formula  space group  case  method  remark  result
CdMg2ZnS4  P3m1  -  DFT (PBEsol)  -  calculated direct gap E$_g$,dir 1.870 eV
C2H8FN4O4P  Cc  -2.4% uniaxial strain along [001], other dimensions held  HSE06+D3  -  mean distance to the closest neighbouring atom 1.151 angstrom; shortest bond length from P to its first coordination sphere 1.481 angstrom; distance from phosphorus to the furthest atom in its first coordination sphere 1.572 angstrom
NbPt$_6$Zn  P4/mmm  -  SevenNet-0 (machine-learned potential)  -  cell volume per atom 15.7 Å^3/atom
TiCdMg$_2$  P4/mmm  -  DFT (LDA)  -  density of states within about 0.2 eV of the Fermi energy 0.929 states/eV per atom; mean Fermi velocity ⟨v$_F$⟩ 3.105 10⁵ m/s
K$_2$PdSe$_2$  Cmc2$_1$  -  DFT (PBEsol)  -  strong-absorption edge at α = 10 × 10⁴ cm⁻¹ 1.745 eV; real part of the complex refractive index at 589 nm 3.414; real part of the complex refractive index at 193 nm 1.671; extinction coefficient κ (λ = 193 nm) 1.154
HfAlPd6  P4/mmm  -  HSE03  -  calculated VBM–CBM gap 0.00 eV
InGaP$_2$  P3m1  biaxial ε$_∥$ = +0.75%, (0001) plane  vdW-DF-cx  -  harmonic mean of the directional hole effective masses 0.176 mₑ
MnFe3Ni8  Fmmm  +1.5% shear strain between [001] and [010]  DFT (r2SCAN)  -  density of states within about 0.4 eV of the Fermi energy 0.656 states/eV per atom; spin polarization ratio near the Fermi energy -56.43 %; largest local spin magnetic moment μ$_{spin}$ 3.635 μB; energy relative to the unstrained structure 1.017 meV atom⁻¹; shearing stress 1.941 GPa
Li5RhO4  C2/m  -  DFT (LDA)  -  ΔE$_f$ -1.87 eV atom⁻¹
HfTiTe$_4$  P2/m  -  r²SCAN+rVV10  doubtful: it includes the strain energy of another functional's geometry  energy relative to the P2/c phase 0.640 meV atom⁻¹
TcPdO$_4$  P2$_1$/c  biaxial ε$_∥$ = +3%, (001) plane  LAK  -  density of states within about 0.4 eV of the Fermi energy 0.514 states/eV per atom
PdPt$_3$In$_4$  Im$\bar{3}$m  uniaxially strained by +1.5% along [110]  HISS+SOC  -  calculated VBM–CBM gap 0.00 eV